We ran DFT (LDA) on the (0001) Au3 V1 surface (space group P63/mmc) (d_slab = 9.2 Å) (remark: not the ground state) and found that its DOS within ~0.2 eV of E_F is 1.144 states/eV per atom, its spin polarisation of the electronic states near the Fermi level is 67.04 % and its maximum spin magnetic moment on a single atom is 2.255 μB.
When the (010) surface of TiAl (space group Pmma) (5.8 Å film) is calculated with mBEEF, the DOS within ~0.2 eV of E_F is 1.330 states/eV per atom.
When the (010) Mg1 N6 Ti5 surface (space group C2/m) (d_slab = 4.5 Å) is calculated with HSE12s (remark: doubtful), the DOS within ~0.2 eV of E_F is 0.223 states/eV per atom.
When the (100) Al1 Hf2 Si2 surface (space group Immm) (d_slab = 7.7 Å) is calculated with DFT (r2SCAN), the DOS within ~0.2 eV of E_F is 0.516 states/eV per atom.
When the (11-20) As2 Ba1 La1 Ni2 surface (space group P-3m1) (d_slab = 6.2 Å) is calculated with vdW-DF-C09, the DOS within ~0.2 eV of E_F is 1.135 states/eV per atom.
When the (10-10) Ga3 In2 Ni1 Y3 surface (space group P-62m) (d_slab = 6.1 Å) is calculated with hybrid DFT (HSE06), the DOS within ~0.2 eV of E_F is 0.636 states/eV per atom.
When the (001) CrB-type SrGe surface (d_slab = 6.2 Å) is calculated with vdW-DF3-opt2, the DOS within ~0.2 eV of E_F is 1.092 states/eV per atom.
We ran DFT (r2SCAN) on Cu2 F6 La1 (space group C2/m) and found that its DOS within ~0.2 eV of E_F is 0.330 states/eV per atom, its spin polarisation of the electronic states near the Fermi level is -100 % and its maximum spin magnetic moment on a single atom is 0.434 μB.
We ran DFT-PBEsol on the (101) surface of TiPd3Zn2 (space group P4/mmm) (11.0 Å film) and found that its DOS within ~0.2 eV of E_F is 0.628 states/eV per atom, its spin polarisation of the electronic states near the Fermi level is 1.99 % and its maximum spin magnetic moment on a single atom is 0.445 μB.
When the (110) In1 Pd1 Pt1 Y1 surface (space group F-43m) (d_slab = 7.1 Å) is calculated with HSEsol, the DOS within ~0.2 eV of E_F is 0.497 states/eV per atom.
We ran DFT (r2SCAN) on the (11-20) Co5 Fe3 surface (space group P3m1) (d_slab = 3.7 Å) and found that its DOS within ~0.2 eV of E_F is 0.662 states/eV per atom, its spin polarisation of the electronic states near the Fermi level is -65.79 % and its maximum spin magnetic moment on a single atom is 3.188 μB.
We ran DFT (r2SCAN) on the (100) Eu1 Ir2 Si2 surface (space group I4/mmm) (d_slab = 6.1 Å) and found that its DOS within ~0.2 eV of E_F is 0.885 states/eV per atom, its spin polarisation of the electronic states near the Fermi level is 53.62 % and its maximum spin magnetic moment on a single atom is 6.493 μB.